First-principles data

amorphous SiO2 with 4.1 OH per nm², surface Si atom (bonded to 3 O, and to Si of the adsorbate; 3.4 Å below the adsorbate-free surface's top heavy atom) beside reacted SiH2 (inserted into a surface Si-O bond), coverage 0.69 per nm² / r2SCAN on r2SCAN+rVV10 geometries (remark: one small patch, and a learned potential made the glass; the surface is metastable, as it has a lower form; other products may be lower) / initial-state Bader charge of Si (no core hole): 2.38 e / net Bader charge of the core-ionized silicon atom, core-hole charge included: 2.18 e
bare Si(100) slab with p(2×2) dimer buckling, surface Si atom (bonded to 3 Si, and to N of the adsorbate; 0.2 Å below the adsorbate-free surface's top heavy atom) beside intact adsorbed SiH3(NEt2), at a coverage of 0.85/nm² / r2SCAN on r2SCAN+rVV10 geometries (remark: at best metastable, as a reacted form is lower) / initial-state Bader charge of Si (no core hole): 0.33 e / net Bader charge of the core-ionized silicon atom, core-hole charge included: -0.51 e
amorphous Si3N4 with 4.3 NH2 and 4.3 NH per nm², surface Si atom (bonded to 3 N, and to C of the adsorbate; 2.4 Å below the adsorbate-free surface's top heavy atom) beside reacted CO (inserted into a surface Si-N bond), coverage 0.86 per nm² / r2SCAN on r2SCAN+rVV10 geometries (remark: one small patch, and a learned potential made the glass; the surface is metastable, as it has a lower form; other products may be lower) / initial-state Bader charge of Si (no core hole): 3.01 e / net Bader charge of the core-ionized silicon atom, core-hole charge included: 2.73 e